SbVAs2Cl2 (space group P3m1) / PBE+D3(BJ) / mass per unit volume 5.253 g/cm³ / mean NN distance 2.672 Å / lattice parameter a 3.290 Å / lattice constant c 13.27 Å / average of the 6 shortest interatomic distances from the V site 2.466 Å